DFT results

Calculations on the reaction O-H* + HfCl4 → O-HfCl3* + HCl at a full inhibitor layer of butanethiol (bound by BuSH + NH2* → C4H9S* + NH3; 3.8 per nm²), less one molecule per cell, on monoclinic HfO₂(001) after amination to coverages of 3.8 nm⁻² bridging NH₂ and 3.8 nm⁻² bridging OH (surface cell area 1.06 nm², p = 10 Pa) with transition-state theory on ωB97M-V//r²SCAN+rVV10 (remark: not checked against measurements; no saddle was found; the products lie above the transition state; the slab has a lower form; with estimated vibrations) yield a log10 of the probability of reaction per gas-surface collision at 250 °C of 0.0.

With transition-state theory on rev-vdW-DF2//r²SCAN+rVV10, we obtain for the reaction Hf(NMe2)4 → C8H23HfN4* + H* (by C-H scission; Hf(NMe2)4 = tetrakis(dimethylamido)hafnium) on H-terminated Ru(0001) with one H atom in every fcc hollow (surface cell area 1.01 nm², p = 10 Pa) (remark: this method missed its lab check on sticking probabilities; another reaction may be faster; assumes that the H is carried off; from a constrained structure, not a true saddle; with estimated vibrations) a lg(r_net / s⁻¹) per site, competing pathways excluded, T = 150 °C of -4.6, a lg(r_net / s⁻¹) per site, competing pathways excluded, T = 250 °C of -4.2, a lg(r_net / s⁻¹) per site, competing pathways excluded, T = 350 °C of -4.0 and a lg(r_net / s⁻¹) per site, competing pathways excluded, T = 450 °C of -3.8.